Simulation summary

tetragonal IrCo [I4₁/amd], (001)-oriented surface, film thickness 5.6 Å
functional: PBEsol+DMFT
largest long-lived d-shell local moment in the paramagnetic state: 0.805 μB
largest instantaneous d-shell magnetic moment: 1.669 μB
quasiparticle mass enhancement factor m*/m_b: 1.772

orthorhombic HfFe₅B₂ [Immm], neutral boron vacancy, 24-atom simulation cell
functional: DFT-PBEsol
electronic DOS in a window of about ±0.4 eV centered on the Fermi energy: 0.756 states/eV per atom
DOS spin polarization near E_F: -13.95 %
total magnetic moment per cell: 26.77 μB
maximum atom-resolved spin moment: 2.084 μB

VRuFePt [Pmmm], neutral Fe-on-Ru antisite, 32-atom cell
functional: DFT-r2SCAN
remark: doubtful
average outward movement of the atoms coordinating the defect site: 0.013 Å
largest displacement magnitude among host-lattice atoms: 0.081 Å

MoSSe, substitutional chlorine impurity at the sulfur site in a sheet, substitution level 1/12
functional: DFT-r2SCAN
remark: doubtful
ΔE_sub: 1.02 eV

cubic Zr [Fm3̄m], (110)-oriented surface, film thickness 7.9 Å
functional: DFT-PBEsol
electron work function: 3.30 eV
observed: Zr (phase not stated): work function 4.13 eV (Richardson plot, A = 330 A/cm2/K2, thermionic emission)

Sc4CS3 [Cmmm]
functional: HISS
calculated E_g: 0.00 eV

cubic ScWCr₄ [F4̄3m], neutral chromium antisite on the scandium site, vs. pure elements, 24 atoms/cell
functional: DFT-PBEsol
formation energy E_f: 1.19 eV

monoclinic ordered MoS₀.₅Te₀.₇₅Se₀.₇₅ [Pm]
functional: r2SCAN+rVV10
mean interatomic distance between tellurium and its 3 nearest neighbouring atoms: 2.707 Å
mean interatomic distance between selenium and its 3 nearest neighbouring atoms: 2.540 Å